At the LDA level, Zr3Ti3Ge2Sb (P-62m) shows a calculated bandgap of 0.00 eV. At the GW (G₀W₀@r²SCAN) level, wulfenite (PbMoO4) (I41/a) shows a calculated bandgap of 4.42 eV. According to DSH, tetragonal Cu4TiTe4 (I-42m, tetragonal) (under 8 GPa pressure) has a calculated bandgap of 1.65 eV. At the HSEsol level, tetragonal NiAu2 (I4/mmm, tetragonal) shows a calculated bandgap of 0.00 eV. At the SCAN0 level, rhombohedral Al4BiAsSb2 (R3m, rhombohedral) shows a calculated bandgap of 1.53 eV. According to rVV10, triclinic diniobium pentoxide (Nb2O5) (P-1, triclinic) (fixed V2O5 cell) has a calculated bandgap of 2.80 eV. As measured, unstrained Nb2O5 (phase not stated) has a band gap of 3.4 eV (approximate). At the r²SCAN level, orthorhombic In3Al2P4Sb (Imm2, orthorhombic) shows a calculated bandgap of 0.90 eV. At the r²SCAN0 level, triclinic BaCu2GeS3Se (P1, triclinic) shows a calculated bandgap of 2.80 eV.